gaseous P(iPr)Cl2, name: dichloro(isopropyl)phosphine | ωB97M-V without VV10//ωB97X-D3(BJ) | total dipole moment: 2.38 D
atomic sulfur on the bare silicon (100) surface with p(2×2) tilted dimers, coverage 0.85 per nm² | r2SCAN+rVV10 | adsorbate net charge from Bader analysis: -1.26 e | vacuum level shift ΔE$_{vac}$ due to adsorption: 0.05 eV | absolute Hirshfeld spin moment of the adsorbate: 0.00 Bohr magnetons
amorphous Ga2O3, O atom (neighbours Ga at 1.83 Å (which has 4 O), Ga at 1.92 Å (5 O), Ga at 1.99 Å (3 O); 3.23 Å from the defect) at an O vacancy (charge 0; the missing O was bonded to 3 Ga; nearest metals Ga at 1.6 Å, Ga at 1.6 Å, Ga at 3.0 Å, Ga at 3.1 Å and Ga at 3.8 Å), 1 eV broadening, energy scale calibrated to ZnO's measured peak | LAK with a full core hole on r2SCAN geometries (remark: such values missed their lab check; a learned potential made the glass) | O K-edge absorption onset at a cross section of 0.25 Mb: 532.68 eV | O K-edge absorption centroid position in the 528–548 eV window: 538.35 eV | E$_{peak}$ (O K-edge XAS, peak 1 of 3): 534.5 eV | O K-edge absorption peak energy (2nd of 3 peaks): 536.4 eV | energy of the 3rd of 3 absorption maxima at the oxygen K edge: 540.9 eV
amorphous Si3N4 with 4.3 NH2 and 4.3 NH per nm², reaction N-H* + MoCl5 → N-MoCl4* + HCl at a full inhibitor layer of benzoic acid (bound by PhCOOH + NH2* → C7H5O2* + NH3; 4.3 per nm²), 1.16 nm² cell, gas at 10 Pa | transition-state theory on HSE06-D3(BJ)//r2SCAN+rVV10 (remark: not checked against measurements; a higher saddle may lie on the way; an unconfirmed saddle; its edge-sharing tetrahedra may be unusually reactive; one patch of a glass that a learned potential made; the slab has a lower form; with estimated vibrations) | log10 of the reaction probability at 400 °C: -18.4
dissociation of adsorbed NH$_{3}$ into adsorbed NH$_{2}$ and H on Ru(0001) with 1.3 preadsorbed ethylbenzene molecules per nm², 1.59 nm² cell, PhEt: ethylbenzene | rev-vdW-DF2 (remark: not checked against measurements) | ΔE of reaction with adsorbates at infinite separation: -0.17 eV
gaseous AlH2(NHtBu), name: (tert-butylamido)dihydridoaluminium | r2SCAN-D4//ωB97X-D3(BJ) (remark: not checked against measurements; the ion is at best metastable) | adiabatic electron affinity (AEA): 0.09 eV | anion vertical electron detachment energy (VEDE): 0.74 eV
low-density amorphous structure of InGaZnO$_{4}$ at 4.75 grams per cubic centimetre, O atom (bonded to 2 In and 1 Zn; 3.81 Å from the defect) at an O vacancy holding one H (charge -1; as H on metal; the missing O was bonded to 2 In and 1 Zn; nearest metals Zn at 1.8 Å, In at 2.3 Å, In at 2.3 Å, Ga at 3.2 Å and Ga at 3.7 Å) | r²SCAN (remark: not checked against measurements; a learned potential made the glass; metals trap two of the electrons, and in HSE06 such forms are almost never as stable as charge +1; without the cell's charged background, about 0.2 eV higher per unit of positive charge; with the core hole its sign may differ) | initial-state O 1s core-level binding energy shift relative to the O average in the defect-free film: -0.93 eV | O 1s BE shift (initial state only, same atom, defective minus pristine): -0.23 eV
B-substituted wurtzite GaN (2.08% cation-site substitution), stress-free, one quasi-random Ga47BN48 cell | LDA (remark: not checked against measurements) | longitudinal sound velocity v$_{33}$^D: 8.19 km s⁻¹
Zn/Ti co-substituted wurtzite Al$_{0.67}$Sc$_{0.33}$N with cation-site fractions of 4.17% Zn and 4.17% Ti, stress-free, one quasi-random Al28Sc16Ti2Zn2N48 cell | GGA-PBEsol (remark: not checked against measurements) | a: 3.286 angstrom | lattice constant c: 4.967 angstrom
F_Se in free-standing monolayer Janus 2H-WSSe | dielectric-dependent range-separated hybrid r2SCAN | highest stable charge state: 1 e | most negative stable charge state: -1 e
Pd$_{2}$LaGe$_{2}$ (I4/mmm), r2SCAN structure | r²SCAN | v$_{F}$ (Fermi-surface average): 6.71 ×10⁵ m/s
polar orthorhombic (Pca21) HfO2 with Ta on 12.5% of the cation sites and compensating vacancies on 3.12% of the cation sites, stress-free, one quasi-random Hf27Ta4O64 cell, uniform polarization reversal with the polar and spacer layers swapping roles | r2SCAN+rVV10 (remark: not checked against measurements) | barrier height for polarization switching: 63.6 meV per formula unit | energy difference between the reversed and initial states at fixed dopant positions: -9.2 meV per formula unit | half the switched polarization along c: 54.7 μC/cm²
amorphous indium-gallium oxide (3:1 In:Ga), O atom (bonded to 4 In at 2.18 to 2.59 Å), defect-free, quenched sample 3 | r2SCAN with semicore states (remark: such values missed their lab check; a learned potential made the glass; the sign means little, as η is near 1) | NQCC C_Q for ¹⁷O: 2.07 MHz
gaseous CH3Br⁺, doublet, cation of: bromomethane | ωB97X-D3(BJ) | max. Hirshfeld spin on any one H atom: 0.04 | Hirshfeld spin population ρ$_{spin}$(Br): 0.89
SiO$_{2}$(101) (α-cristobalite, 4.9 single silanols/nm²), reaction O-SiHCl2* + H → O-SiHCl* + HCl (ligand's removal by a hydrogen atom; following O-H* + SiHCl3 → O-SiHCl2* + HCl; the grafted Si is bonded to one O of the surface), 1.63 nm² cell | r2SCAN+rVV10 | calculated thin-slab band gap with surface states for the starting surface: 6.71 eV | calculated energy gap of the thin slab including surface states at the reaction's saddle point: 2.18 eV | calculated post-reaction bandgap of the thin slab with surface states included and any volatile product desorbed: 2.50 eV
loss of O⁺ from gas-phase VOF⁺ leaving neutral VF | ωB97M-V//ωB97X-D3(BJ) (remark: not checked against measurements) | ΔE$_{diss}$(0 K): 11.19 eV